{"formula": "pyridine adsorbed on amorphous InGaZnO4 with 6.9 OH per nm²", "case": "molecularly adsorbed at 0.86 per nm²", "xc": "r²SCAN+rVV10", "remark": "not checked against measurements; one small patch, and a learned potential made the glass; the surface is metastable, as it has a lower form; a bond of the surface opens", "adsorption energy (negative if bound) [eV]": -1.08}
{"formula": "quartz (SiO2)", "sg": "#154", "case": "complex of F replacing O and the O vacancy, charge 0, spin 1/2, about C1 symmetry, nucleus: O with 2 Si at 1.62 to 1.65 Å, 1.65 Å from the atom with the most spin, the higher in isotropic coupling's size of 2 such", "xc": "r²SCAN on HSE06 geometries", "quadrupole coupling eQVzz/h of ¹⁷O [MHz]": -5.13, "net spin on the atom (in its Voronoi cell) [electrons]": 0.055}
{"formula": "the transition state in the aqueous cleavage of the Ga-O bond of Ga(OH)2(H2O)-OGa(OH)2(H2O) (a cluster model of Ga2O3) by OH⁻", "case": "3 further explicit waters, etchant at 1 mol/L, hydrolysis; at this point: Ga-O breaks", "xc": "ωB97M-V/SMD//B3LYP-D4", "Ga-O Wiberg bond order (bond to the leaving group)": 0.14, "intrinsic atomic orbital charge on the central Ga [e]": 1.33, "intrinsic atomic orbital charge on the leaving O [e]": -0.87}
{"formula": "vapor-phase ZrF(OH)3 splitting into neutral ZrF(OH)2 and OH fragments", "xc": "r²SCAN-D4//ωB97X-D3(BJ)", "remark": "not checked against measurements", "bond dissociation energy at 0 K [eV]": 5.30}
{"formula": "zinc-blende Si0.5Ge0.5", "sg": "#216", "case": "Si vacancy, an ordered alloy, charge -3, spin 1/2, about C2v symmetry, nucleus: Si with 4 Ge at 2.40 to 2.43 Å, 2.43 Å from the atom with the most spin, mean of 4 alike", "xc": "HSE06", "net spin on the atom (in its Voronoi cell) [electrons]": 0.022, "net p spin on the atom (in its PAW sphere) [electrons]": 0.003, "net d spin on the atom (in its PAW sphere) [electrons]": 0.002}
{"formula": "gaseous pyrrolidine", "xc": "ωB97M-V//ωB97X-D3(BJ)", "vertical ionization energy [eV]": 8.93, "adiabatic ionization energy [eV]": 7.86}
{"formula": "wurtzite Al0.67Sc0.33N with B on 12.5% of the cation sites", "case": "stress-free, one quasi-random Al26Sc16B6N48 cell, single domain", "xc": "PBEsol", "remark": "not checked against measurements", "piezoelectric constant e33 [C/m²]": 2.58, "piezoelectric constant e31 [C/m²]": -0.77, "piezoelectric constant e15 [C/m²]": -0.24, "piezoelectric constant e31,f of a clamped film [C/m²]": -2.76}
{"formula": "a-Ga-Zn-O (cation ratio Ga:Zn = 2:1)", "case": "Zn atom (neighbours O at 1.91, 1.95, 2.05 and 2.07 Å; nearest metal Ga at 3.08 Å; 4.02 Å from the defect) at interstitial H (charge 0; as H on metal; nearest metals Zn at 1.7 Å, Zn at 2.8 Å, Ga at 3.2 Å, Ga at 3.3 Å and Ga at 3.4 Å)", "xc": "LAK on r²SCAN geometries", "remark": "a learned potential made the glass; the isotropic part lacks core polarization; this form is never the stable one in HSE06", "isotropic ⁶⁷Zn hyperfine coupling [MHz]": -0.6, "principal ⁶⁷Zn hyperfine value (smallest in size) [MHz]": -1.7, "principal ⁶⁷Zn hyperfine value (middle in size) [MHz]": 2.4, "principal ⁶⁷Zn hyperfine value (largest in size) [MHz]": -2.4}
{"formula": "gas-phase reaction GeCl2(py) → GeCl2 + pyridine", "case": "py: pyridine", "xc": "a collision-limit estimate on CCSD(T)//PBE0-D3(BJ)", "remark": "not checked against measurements", "log10 of an upper bound on the high-pressure rate constant in s⁻¹ (200 °C)": 7.8, "log10 of an upper bound on the high-pressure rate constant in s⁻¹ (300 °C)": 9.6, "log10 of an upper bound on the high-pressure rate constant in s⁻¹ (400 °C)": 10.9}
{"formula": "electron-impact dissociative attachment of C2F6 gas forming C2F5 and F⁻", "case": "parent molecule: hexafluoroethane", "xc": "B2GP-PLYP-D3(BJ)//ωB97X-D3(BJ)", "remark": "not checked against measurements", "thermochemical threshold energy at 0 K [eV]": 1.88}
{"formula": "2-atom Ti cluster on the bare GaAs(110) surface", "case": "lowest-energy motif found, surface reactions not excluded", "xc": "r²SCAN+rVV10", "remark": "this method missed its lab check; it reacts with the surface, and a lower structure may well be missing", "binding energy per atom against isolated adatoms (positive if bound) [eV]": 0.42, "energy per atom relative to the bulk metal [eV]": 0.76, "binding energy per atom against free atoms (positive if bound) [eV]": 4.12}
{"formula": "amorphous Ga-Zn oxide (Ga:Zn = 5:1)", "case": "Ga atom (bonded to 5 O at 1.88 to 1.95 Å), defect-free, quenched sample 2", "xc": "LAK on r²SCAN geometries", "remark": "such values missed their lab check; a learned potential made the glass", "quadrupole coupling C_Q of ⁷¹Ga [MHz]": 17.4}
{"formula": "the reaction MoO2* → MoO* + O* on Si-terminated Mo3Si(110)", "xc": "rev-vdW-DF2", "Mo-O distance in the transition state (breaking bond) [Å]": 2.89, "magnitude of the transition state's imaginary frequency (rigid slab) [cm-1]": 52, "net Bader charge on the adsorbate in the transition state [e]": -1.98, "zero-point correction to the forward barrier [eV]": -0.02}
{"formula": "TaH2Cp adsorbed on N-terminated ε-TaN(10-11)", "xc": "r²SCAN+rVV10//rev-vdW-DF2", "remark": "the same calculation in rev-vdW-DF2 missed its lab check", "formation energy (against Ta(s), CH4(g) and H2(g)) [eV]": 2.49}
{"formula": "gaseous SbH2(NH2)", "case": "name: amidodihydridoantimony", "xc": "binary-encounter-Bethe (BEB) theory on Hartree-Fock orbitals with an ωB97M-V threshold", "remark": "not checked against measurements", "electron-impact ionization rate coefficient (Maxwellian electrons, kT = 2 eV) [m³/s]": 3.3e-16, "electron-impact ionization rate coefficient (Maxwellian electrons, kT = 3 eV) [m³/s]": 2.4e-15, "electron-impact ionization rate coefficient (Maxwellian electrons, kT = 5 eV) [m³/s]": 1.4e-14, "electron-impact ionization rate coefficient (Maxwellian electrons, kT = 10 eV) [m³/s]": 6.4e-14}
{"formula": "Si(OEt)4 adsorbed on Si(111), with one H on each top Si atom", "case": "coverage 0.87 per nm², intact", "xc": "r²SCAN+rVV10", "remark": "not checked against measurements", "adsorption energy (negative if bound) [eV]": -0.55}
{"formula": "non-crystalline silicon oxycarbide containing 9 atom % C but no H (simulation cell Si42C10O64)", "case": "one NH3 molecule", "xc": "PBE0-D3(BJ) on r²SCAN+rVV10 geometries", "remark": "not checked against measurements; the glass is a bond-switching model; for the intact gas, which may also react with the glass", "solution energy at the lowest site (from the free gas, negative if bound, median over 5 cells) [eV]": -1.06}
{"formula": "gas-phase reaction TiCpCl3 → TiCpCl2 + Cl", "xc": "optB88-vdW//PBE0-D3(BJ)", "remark": "not checked against measurements", "reaction enthalpy at 298 K [kJ/mol]": 384.3}
{"formula": "amorphous multicomponent oxide with In, Ga and Zn cations in a mole ratio of 1:1:2", "case": "Ga atom (bonded to 4 O; 2.81 Å from the defect) at an O vacancy holding two H (charge +2; as one H on metal and a hydroxyl; the missing O was bonded to 1 In and 3 Zn; nearest metals Zn at 2.0 Å, Zn at 2.0 Å, In at 2.1 Å, Zn at 2.4 Å and Zn at 3.6 Å)", "xc": "r2SCAN", "remark": "such values missed their lab check; a learned potential made the glass", "quadrupole coupling C_Q of ⁷¹Ga [MHz]": -28.0, "field-gradient asymmetry η": 0.64}
{"formula": "diamond (C)", "case": "substitutional Pd dopant, 1 × 10²⁰ cm⁻³ defects in the +1 charge state, 1 unpaired electron each, excluding scattering by free carriers", "xc": "r²SCAN + T-matrix and Boltzmann transport", "remark": "this method missed its lab check on dopants that give free carriers; leaves out scattering by the defect's spin or reorientation; rough, as its spin state depends on the k-points", "reduction of the lattice thermal conductivity at 300 K [%]": 83, "added thermal resistivity at 300 K [m K/kW]": 2.0}
{"formula": "pair of neutral Na and Tl atoms in vacuum", "case": "Tl → Na (at rest), vs. E_lab, classical scattering on the repulsive part of V(r), lowest state found", "xc": "scalar-relativistic r²SCAN", "remark": "not checked against measurements", "nuclear stopping cross section (at 989 eV) [eV Å²]": 708, "nuclear stopping cross section (at 2967 eV) [eV Å²]": 1280, "nuclear stopping cross section (at 9890 eV) [eV Å²]": 2170, "nuclear stopping cross section (at 29670 eV) [eV Å²]": 3230}
{"formula": "a single Gd adatom on Ag(111)", "xc": "r²SCAN+rVV10", "remark": "this method missed its lab check on metal adatoms", "adsorption energy from the free atom (negative if bound) [eV]": -3.222}
{"formula": "gas-phase reaction Zn(EtCp)2 → Zn(EtCp) + EtCp", "xc": "PBE0-D3(BJ)", "shortest Zn-C distance to the leaving ligand in the reactant [Å]": 1.977, "longest Zn-C distance to the leaving ligand in the reactant [Å]": 3.390, "total Wiberg-Mayer bond order to the leaving ligand": 0.67, "relaxed force constant of the bond that breaks [N/m]": 185, "Bader charge on the leaving ligand in the reactant [e]": -0.45, "electronic dissociation energy to unrelaxed fragments [kJ/mol]": 299}
{"formula": "2H-MoSe2", "case": "Ga replacing Mo", "xc": "r²SCAN+rVV10", "distance from the Ga atom to its nearest neighbour, Se (charge -2) [Å]": 2.52, "displacement of the Ga atom from the lattice site (charge -2) [Å]": 0.09}
{"formula": "reaction GeHCl2(g) + e⁻ → GeHCl⁻(g) + Cl(g)", "xc": "ωB97M-V//ωB97X-D3(BJ)", "remark": "not checked against measurements", "thermochemical threshold energy at 0 K [eV]": 1.29}
{"formula": "substitutional Pt at a site 4.5 Å below the Pd(111) surface", "xc": "BEEF-vdW on rescaled rev-vdW-DF2 geometries", "remark": "the same calculation in rev-vdW-DF2 missed its lab check on pure metals", "substitution energy (Pt taken from solid Pt, Pd returned to solid Pd) [eV]": -0.07}
{"formula": "a-Ga-Zn-O (cation ratio Ga:Zn = 1:2)", "case": "O atom (bonded to 1 Ga and 3 Zn; 2.29 Å from the defect) at interstitial H (charge -1; as a hydroxyl; nearest metals Zn at 2.4 Å, Ga at 2.5 Å, Zn at 2.5 Å, Zn at 2.5 Å and Ga at 3.0 Å)", "xc": "HSE06 on r²SCAN geometries", "remark": "such values missed their lab check; a learned potential made the glass; metals trap two of the electrons, and in HSE06 such forms are almost never as stable as charge +1; the sign means little, as η is near 1", "quadrupole coupling C_Q of ¹⁷O [MHz]": 2.88}
{"formula": "AlN(10-10) with NH2 and H coadsorbed one per site on all first-layer Al and N atoms respectively", "case": "band of the skeletal bend at N bonded to two C and Hf (mixed with the rock of CH3 bonded to C; antisymmetric Hf-N stretch of N bonded to two C and Hf; one mode per cell) at the reacting site after the step N-H* + Hf(NEtMe)4 → N-Hf(NEtMe)3* + HNEtMe, lateral cell size 0.9 nm²", "xc": "rev-vdW-DF2", "remark": "not checked against measurements; the product may have lower forms", "infrared intensity (per cell, field normal to the surface) [km/mol]": 0.7}
{"formula": "WAs2", "sg": "#12", "case": "relaxed using the r2SCAN functional, b the shortest axis and a the longest", "xc": "r²SCAN+SOC + Boltzmann transport with a constant mean free path", "remark": "not checked against measurements", "transverse orbital magnetoresistance Δρ/ρ (averaged over three axes, with field times mean free path at 100 T nm) [%]": 1.3, "transverse orbital magnetoresistance Δρ/ρ (averaged over three axes, with field times mean free path at 1000 T nm) [%]": 47, "longitudinal orbital magnetoresistance Δρ/ρ (averaged over three axes, with field times mean free path at 100 T nm) [%]": 0.68, "longitudinal orbital magnetoresistance Δρ/ρ (averaged over three axes, with field times mean free path at 1000 T nm) [%]": 21}
{"formula": "C at a Σ = 5 (001) twist boundary in fcc Rh", "case": "1 solute atom per 0.72 nm²", "xc": "RPBE", "remark": "only its sign in r2SCAN was checked against measurements", "Rice-Wang change in the work of separation per solute atom (negative if embrittling) (solute at its most stable site on either fracture surface) [eV]": -0.93}
{"formula": "monoclinic HfO2(-111) hydroxylated to 2.3 bridged and 2.3 terminal OH groups/nm²", "case": "Cl atom (in C3H7Cl2Si; bonded to Si, and to Hf of the surface; one of 2 alike) of the adsorbed product of the step O-H* + Si(nPr)Cl3 → O-Si(nPr)Cl2* + HCl, surface concentration Γ = 0.76 nm⁻²", "xc": "r²SCAN ΔSCF on r²SCAN+rVV10 geometries", "remark": "its lab check passed, but had no case like this; the product may have lower forms", "core-level Cl 2p3/2 binding energy (from the vacuum level of the adsorbate-free surface, calibrated to one measured line) [eV]": 204.00}
{"formula": "surface reaction SiF3I_ads → SiF3_ads + I_ads on CoSi(100), Co/Si termination", "xc": "rev-vdW-DF2", "remark": "this method missed its lab check", "activation barrier from the adsorbed reactant [eV]": 0.22, "energy of the transition state relative to the gas-phase reactant [eV]": -0.52}